First-principles data

When CH adsorbed on Rh(111) already carrying 11.9 O adatoms per square nanometre (in-plane cell area 1.01 nm²) is calculated with RPBE//rev-vdW-DF2 (remark: the same calculation in rev-vdW-DF2 missed its lab check on clean surfaces), the formation energy (against CH4(g) and H2(g)) is 1.85 eV and the change in adsorption energy from the clean surface (positive if weaker) is 0.83 eV.
We ran optB88-vdW//rev-vdW-DF2 on atomic N adsorbed on Al-terminated RuAl(100) (remark: the same calculation in rev-vdW-DF2 missed its lab check) and found that its formation energy (against NH3(g) and H2(g)) is 0.11 eV.
When adsorbed CH3CH2CH2 on Mo(111) is calculated with RPBE//rev-vdW-DF2 (remark: the same calculation in rev-vdW-DF2 missed its lab check), the formation energy (against CH4(g) and H2(g)) is 2.21 eV.
When one H2O molecule incorporated in a-InGaZnO4 (intact or as two OH groups) (at a site beside a void where it rests at charge 0 as two hydroxyls, with O bonded to Zn at 2.09 Å, In at 2.16 Å, In at 2.56 Å, and O bonded to In at 2.16 Å, In at 2.18 Å, Fermi level at the conduction band minimum, against water vapour) is calculated with HISS (remark: a learned potential made the glass; not checked against measurements, and a related check on crystals missed; without dispersion; one site in one model), the formation energy (charge 0) is -0.64 eV.
When N on O's site in amorphous In-Ga-Zn oxide (In:Ga:Zn = 2:1:1) (at an O site originally bonded to Ga at 1.87 Å, In at 2.10 Å, In at 2.25 Å, Fermi level at the conduction band minimum, against ½N2 and ½O2) is calculated with HISS (remark: a learned potential made the glass; not checked against measurements, and a related check on crystals missed; one site in one model), the formation energy (charge +1) is 5.56 eV and the formation energy (charge -1) is 3.64 eV.
When an O vacancy near the interface of SiO2 on Si3N4 (0.2 Å deep in amorphous Si3N4 measured from interface 1, site bonded to 2 Si atoms, Fermi level at its own VBM, O2 molecules as reservoir) is calculated with HISS (remark: one site in one model; not checked against measurements), the formation energy (charge 0) is 5.50 eV.
When adsorbed CH3NCH on Cu(111) is calculated with optB88-vdW//rev-vdW-DF2 (remark: the same calculation in rev-vdW-DF2 missed its lab check), the formation energy (against CH4(g), NH3(g) and H2(g)) is 2.84 eV.
We ran rev-vdW-DF2 on a SiH2SiH2 surface species on tetragonal MoSi2(110) with Mo and Si in the outermost layer (remark: this method missed its lab check) and found that its formation energy (against SiH4(g) and H2(g)) is -1.89 eV.
We ran DD-PBE0 on a-In-Ga-O (In:Ga = 1:5) containing an Cl_i defect (site where it relaxes to chloride at q = -1, with a Cl–In bond of 2.54 Å and a Cl–Ga bond of 2.66 Å, Fermi level at the CBM, referenced to ½Cl2) (remark: a learned potential made the glass; not checked against measurements; one site in one model) and found that its formation energy (charge -1) is -1.22 eV.
When CH2C(C)CH2 adsorbed on the N-terminated (10-11) surface of ε-TaN is calculated with optB88-vdW//rev-vdW-DF2 (remark: the same calculation in rev-vdW-DF2 missed its lab check), the formation energy (against CH4(g) and H2(g)) is 3.14 eV.
We ran rev-vdW-DF2 on IrCp adsorbed on Ir(111) (remark: this method missed its lab check) and found that its formation energy (against Ir(s), CH4(g) and H2(g)) is 4.91 eV.
We ran r²SCAN on the N_O defect in a-In-Ga-Zn-O with a cation ratio of In:Ga:Zn = 4:2:3 (site bonds in the undoped host: Ga–O 1.83 Å, Zn–O 2.03 Å, In–O 2.18 Å, EF = E_VBM + Eg, atomic references ½N2 and ½O2) (remark: a learned potential made the glass; not checked against measurements, and a related check on crystals missed; a single hole may be bound too weakly; one site in one model) and found that its formation energy (charge 0) is 4.33 eV.